Calculated properties

ωB97X-D3(BJ) gives the transition state of the gas-phase oxygen transfer Rh(Me-amd)(CO)2 + N2O → RhO(Me-amd)(CO)2 + N2 (singlet path; Me-amd: N,N'-dimethylacetamidinate) a r(N–O) for the bond being broken of 1.63 Å, a N-O Mayer bond order (breaking bond) of 0.56, a length of the forming Rh–O bond of 2.21 Å and a MBO of the forming Rh–O bond of 0.51.